{"formula": "CuSrAs2O7", "sg": "P21/c", "xc": "r2SCAN shifted to the HSE06 gap", "onset of direct absorption at 1 per μm [eV]": 4.48, "computed onset above band gap [eV]": 0.13, "onset of direct absorption at 10 per μm [eV]": 4.63, "direct absorption at 589 nm [per μm]": 0.00, "efficiency of an ideal solar cell 0.5 μm thick by direct absorption [%]": 0.0}
{"formula": "K6ZnS4", "sg": "P63mc", "xc": "r2SCAN+rVV10 shifted to the HSE06 gap", "onset of direct absorption at 1 per μm [eV]": 3.07, "computed onset above band gap [eV]": 0.08, "onset of direct absorption at 10 per μm [eV]": 3.85, "direct absorption at 589 nm [per μm]": 0.00, "efficiency of an ideal solar cell 0.5 μm thick by direct absorption [%]": 4.0}